1. originally bare (1-102) face of alpha-Al2O3 after uptake of 12.3 HF molecules per square nanometer, reaction HF(g) → HF(surface, split or whole), surface area of 1.22 nm² per cell: (RPA+rSE)@PBEsol//r2SCAN+rVV10 (remark: not checked against measurements; a rebuilt layer, which a real surface needn't reach) mean reaction energy (from zero up to this coverage) -1.70 eV
2. GaN(10-10) passivated by one OH on each outermost Ga and one H on each outermost N, after replacing 6.1 OH per nm² by F, reaction OH(surface) + 1/2 F2(g) → F(surface) + 1/2 O2(g) + 1/2 H2(g), surface area of 0.99 nm² per cell: RPBE//r2SCAN+rVV10 (remark: not checked against measurements) mean reaction energy (from zero up to this coverage) -0.66 eV
3. 4H-SiC(000-1) terminated by one H per top-layer C atom, after adsorption of 6.1 H nm⁻², reaction H(g) → H(surface), surface area of 0.98 nm² per cell: RPBE//r2SCAN+rVV10 (remark: r2SCAN+rVV10 missed its lab check on metals; a rebuilt layer, which a real surface needn't reach; on the hexagonally stacked one of this polytype's two terraces) mean reaction energy (from zero up to this coverage) -2.11 eV
4. originally bare m-WO3(001) slab with 3.7 S atoms/nm² substituted on O sites, reaction O(surface) + H2S(g) → S(surface) + H2O(g), surface area of 1.08 nm² per cell: RPBE//r2SCAN+rVV10 (remark: not checked against measurements) mean reaction energy (from zero up to this coverage) 0.21 eV, mean reaction energy (from 2.8 per nm² up to this coverage) 0.22 eV
5. initially bare tetragonal SrTiO3(001), TiO2-ended, after replacing 2.5 O per nm² by S, reaction O(surface) + H2S(g) → S(surface) + H2O(g), surface area of 1.21 nm² per cell: HSE06//r2SCAN+rVV10 (remark: not checked against measurements; a rebuilt layer, which a real surface needn't reach) mean reaction energy (from zero up to this coverage) -0.70 eV, mean reaction energy (from 0.8 per nm² up to this coverage) -1.08 eV
6. Si(110), with one H on each top Si atom, after replacing 4.8 H per nm² by I, reaction H(surface) + HI(g) → I(surface) + H2(g), 1.25 nm² cell: HSE06//r2SCAN+rVV10 (remark: r2SCAN+rVV10 missed its lab check on metals) mean reaction energy (from zero up to this coverage) -0.48 eV, mean reaction energy (from 2.4 per nm² up to this coverage) -0.35 eV
7. initially clean Ta(110) after adsorption of 3.3 Cl atoms per nm², reaction HCl(g) → Cl(surface) + 1/2 H2(g), surface area of 0.92 nm² per cell: rev-vdW-DF2//r2SCAN+rVV10 (remark: r2SCAN+rVV10 missed its lab check) mean reaction energy (from zero up to this coverage) -2.56 eV
8. diamond(100)-(2×1), with one H on each dimer atom, after replacing 7.9 H per nm² by Br, reaction H(surface) + HBr(g) → Br(surface) + H2(g), surface area of 1.01 nm² per cell: HSE06//r2SCAN+rVV10 (remark: r2SCAN+rVV10 missed its lab check on metals) mean reaction energy (from zero up to this coverage) 1.15 eV, mean reaction energy (from 4.0 per nm² up to this coverage) 1.40 eV
9. Ge(111) with a full Cl monolayer, one per outermost Ge, plus 7.2 adsorbed O per nm², reaction O(g) → O(surface), surface area of 1.25 nm² per cell: HSE06//r2SCAN+rVV10 (remark: r2SCAN+rVV10 missed its lab check on metals; a rebuilt layer, which a real surface needn't reach) mean reaction energy (from zero up to this coverage) -4.75 eV
10. ZrN(100) + 4.8 I/nm² (adsorbed on the bare surface), reaction 1/2 I2(g) → I(surface), surface area of 0.84 nm² per cell: rev-vdW-DF2//r2SCAN+rVV10 (remark: not checked against measurements) mean reaction energy (from zero up to this coverage) -2.17 eV, mean reaction energy (from 2.4 per nm² up to this coverage) -2.00 eV
11. AlN(10-10) + 13.0 Cl/nm² (adsorbed on the bare surface), reaction Cl(g) → Cl(surface), surface area of 0.93 nm² per cell: RPBE//r2SCAN+rVV10 (remark: not checked against measurements; a rebuilt layer, which a real surface needn't reach) mean reaction energy (from zero up to this coverage) -2.26 eV
12. bare hexagonal La2O3(0001) after exchange of 7.5 O/nm², each for 2 F, reaction O(surface) + 2 HF(g) → 2 F(surface) + H2O(g), surface area of 1.20 nm² per cell: RPBE//r2SCAN+rVV10 (remark: not checked against measurements; a rebuilt layer, which a real surface needn't reach) mean reaction energy (from zero up to this coverage) -2.86 eV, mean reaction energy (from 5.8 per nm² up to this coverage) -2.77 eV
13. initially clean Rh(111) after adsorption of 8.0 S atoms per nm², reaction S(g) → S(surface), surface area of 0.75 nm² per cell: RPBE//r2SCAN+rVV10 (remark: r2SCAN+rVV10 missed its lab check; r2SCAN+rVV10's magnetism here may be an artefact) mean reaction energy (from zero up to this coverage) -4.27 eV
14. initially clean Ir(100) after adsorption of 13.6 Br atoms per nm², reaction HBr(g) → Br(surface) + 1/2 H2(g), surface area of 1.18 nm² per cell: r2SCAN+rVV10 (remark: this method missed its lab check; a rebuilt layer, which a real surface needn't reach) mean reaction energy (from zero up to this coverage) -0.83 eV
15. rearranged form of bare C54-TiSi2(001), after adsorbing 15.3 Br per nm², reaction Br(g) → Br(surface), 1.57 nm² cell: RPBE//r2SCAN+rVV10 (remark: not checked against measurements; a lower structure may exist; a rebuilt layer, which a real surface needn't reach; r2SCAN+rVV10's magnetism here may be an artefact) mean reaction energy (from zero up to this coverage) -2.22 eV
16. fluorinated bixbyite Y2O3(111) (3.1 bridging F/nm²) after adsorption of 2.1 HF/nm², reaction HF(g) → HF(surface, split or whole), surface area of 1.94 nm² per cell: RPBE//r2SCAN+rVV10 (remark: not checked against measurements) mean reaction energy (from zero up to this coverage) -1.64 eV, mean reaction energy (from 1.0 per nm² up to this coverage) -1.57 eV
17. initially bare InP(110), after adsorbing 0.7 O per nm², reaction H2O(g) → O(surface) + H2(g), 1.47 nm² cell: rev-vdW-DF2//r2SCAN+rVV10 (remark: r2SCAN+rVV10 missed its lab check on metals; this coverage is unstable against its neighbours, or a lower structure was missed) mean reaction energy (from zero up to this coverage) 0.63 eV
18. fluorinated anatase TiO2(001) (4.7 nm⁻² terminal F) after O→F exchange of 3.1 O nm⁻², 2 F per O, reaction O(surface) + 2 HF(g) → 2 F(surface) + H2O(g), surface area of 1.28 nm² per cell: rev-vdW-DF2//r2SCAN+rVV10 (remark: not checked against measurements; a rebuilt layer, which a real surface needn't reach) mean reaction energy (from zero up to this coverage) -1.24 eV, mean reaction energy (from 2.3 per nm² up to this coverage) -1.24 eV
19. initially clean Pd(111) after adsorption of 1.3 Cl atoms per nm², reaction HCl(g) → Cl(surface) + 1/2 H2(g), surface area of 0.79 nm² per cell: RPBE//r2SCAN+rVV10 (remark: r2SCAN+rVV10 missed its lab check; its electronic state is in doubt; r2SCAN+rVV10's magnetism here may be an artefact) mean reaction energy (from zero up to this coverage) -0.40 eV
20. initially bare CoSi2(111), ending in a Si-Co-Si trilayer, after adsorbing 16.4 Br per nm², reaction 1/2 Br2(g) → Br(surface), 1.10 nm² cell: rev-vdW-DF2//r2SCAN+rVV10 (remark: not checked against measurements; a rebuilt layer, which a real surface needn't reach; r2SCAN+rVV10's magnetism here may be an artefact) mean reaction energy (from zero up to this coverage) -1.09 eV, mean reaction energy (from 12.8 per nm² up to this coverage) -0.28 eV
21. α-quartz SiO2(10-10) with 7.6 vicinal silanols per nm², after adsorbing 3.1 HF per nm², reaction HF(g) → HF(surface, split or whole), surface area of 1.31 nm² per cell: RPA@PBEsol//r2SCAN+rVV10 (remark: not checked against measurements) mean reaction energy (from zero up to this coverage) -0.71 eV
22. rearranged form of bare β-Si3N4(0001), after adsorbing 2.7 H per nm², reaction H(g) → H(surface), 1.50 nm² cell: r2SCAN+rVV10 (remark: not checked against measurements; its edge-sharing tetrahedra may be unusually reactive) mean reaction energy (from zero up to this coverage) -3.76 eV
23. initially clean Nb(110) after adsorption of 1.1 Br atoms per nm², reaction Br(g) → Br(surface), surface area of 0.92 nm² per cell: rev-vdW-DF2//r2SCAN+rVV10 (remark: r2SCAN+rVV10 missed its lab check) mean reaction energy (from zero up to this coverage) -4.43 eV
24. initially clean Au(111) after adsorption of 27.5 F atoms per nm², reaction F(g) → F(surface), surface area of 0.87 nm² per cell: RPBE//r2SCAN+rVV10 (remark: r2SCAN+rVV10 missed its lab check; a rebuilt layer, which a real surface needn't reach) mean reaction energy (from zero up to this coverage) -2.27 eV